Compound, Symmetry, Case, Method, Remark, κL along a in a single 100 nm grain [W/(m K)], Lattice thermal conductivity along the b axis within a single 100 nm grain [W/(m K)], "Single-grain lattice thermal conductivity κl (c axis, 100 nm grain) [W/(m K)]"
ZnAl4S7, Pmn21, at 300 K, r2SCAN+rVV10, -, 1.6, 1.9, 2.8
AlOF, Pnma, at 300 K, r2SCAN, -, 5.2, 4.3, 4.4
Sm2SiO4Te, Pbcm, at 300 K, r2SCAN, -, 2.1, 2.6, 1.7
ZnIn2SnP4, I-42m, at 300 K, r2SCAN, -, 10, 10, 9.5
PdGaTeO6, C2/c, at 300 K, r2SCAN, -, 8.4, 8.0, 6.3
BaSiO3 (barium metasilicate), C2/c, at 600 K, r2SCAN, -, 1.1, 1.1, 1.3
tetragonal bismuthyl chloride, -, at 600 K, r2SCAN+rVV10, -, 2.3, 2.3, 0.56
YOF (yttrium oxide fluoride), Pbca, at 600 K, r2SCAN, -, 2.8, 2.3, 2.4
Y2HfO5, Cmcm, at 300 K, r2SCAN, -, 7.4, 4.2, 6.5
Ba2GeP2, P21/c, at 300 K, r2SCAN+rVV10, -, 1.4, 1.6, 1.6
LiLuW2O8, P2/c, at 300 K, r2SCAN, -, 2.8, 1.4, 2.0
VSb(PO4)2, P21/m, at 600 K, r2SCAN+U, -, 1.4, 1.9, 1.8
MgHfO3, R3c, at 300 K, r2SCAN, -, 6.2, 6.2, 7.3
CrSnO2, P63/mmc, at 600 K, r2SCAN+U, "metallic, and in good metals electrons carry most of the heat; the lattice part leaves out scattering by electrons, so may be too high", 11, 11, 3.0
Ba4Mn3HfO12, R-3m, at 600 K, r2SCAN+U, -, 2.3, 2.3, 2.5
NiCo2F6, P42/mnm, at 600 K, r2SCAN+U, -, 3.6, 3.6, 5.8
LiBeBO3, P-1, at 600 K, r2SCAN, -, 8.6, 8.8, 4.2
monoclinic double perovskite La2MgHfO6, -, at 600 K, r2SCAN, -, 1.9, 1.7, 1.9
AuAsSe, Pca21, at 300 K, r2SCAN+rVV10, -, 0.67, 6.9, 5.8
MgInRhO4, P4122, at 300 K, r2SCAN, -, 8.8, 8.8, 10
In(TeO3)F, P21/c, at 300 K, r2SCAN+rVV10, -, 1.1, 3.2, 2.9
Ba2YFe3O8, P4/mmm, at 600 K, r2SCAN+U, -, 2.5, 2.5, 1.3
AgIn4AlTe8, P-42m, at 600 K, r2SCAN+rVV10, -, 0.76, 0.76, 0.39
ScUS3, Cmcm, at 300 K, r2SCAN, -, 4.4, 1.4, 3.0